Calculated properties

An ultrathin sheet of BiGeSbTe₄ (in-plane strain: +1%, biaxial) was studied in DFT (LDA) (remark: doubtful: the k-points may have missed a band edge, or a crossing of bands), where its calculated VBM–CBM gap equals 0.2 eV. AsF₅ (space group P6₃/mmc) was studied in DFT (r2SCAN), where its calculated VBM–CBM gap equals 5.8 eV. Within GW (G0W0@PBE), AsIMgZn (space group P3m1) is found to have a calculated VBM–CBM gap of 1.4 eV. Ag₂PbSe₄Sn (space group I-4) ([110]–[001] shear strain: +2.25%) was studied in DFT-PBE, where its calculated VBM–CBM gap equals 0.5 eV. Within DFT-PBE, cubic SrTiO3 (space group Pm-3m) (+2% biaxial strain in the (001) plane) is found to have a calculated VBM–CBM gap of 1.7 eV. In experiments on unstrained SrTiO3 (Pm-3m), the band gap is 3.2 eV (bulk). GeOs (space group P2₁3) (+1.6% biaxial strain parallel to (111), zero out-of-plane strain) was studied in DFT-PBE, where its calculated VBM–CBM gap equals 0.3 eV. Within DFT (LDA), cubic BiRb₃ ([111] axis strained by +1.5%, remaining dimensions unchanged) (remark: doubtful: the gap is so narrow that the bands may be crossed or inverted) is found to have a calculated VBM–CBM gap of 0.0 eV. NaSbZn (space group P4/nmm) was studied in PW91, where its calculated VBM–CBM gap equals 0.0 eV. ScGa2AlN4 (space group Cmm2) was studied in DFT (r2SCAN), where its calculated VBM–CBM gap equals 1.9 eV. MgS (space group P6₃mc) ((0001) plane strained biaxially by +1.5%) was studied in DFT-PBEsol, where its calculated VBM–CBM gap equals 3.1 eV. Within DFT (LDA), an ultrathin sheet of CIY (uniaxial ΔL/L0 = +1.5% along the in-plane direction orthogonal to a shortest lattice vector) is found to have a calculated VBM–CBM gap of 0.0 eV. Within WC, CaO₂TeTi (space group P3m1) is found to have a calculated VBM–CBM gap of 0.0 eV.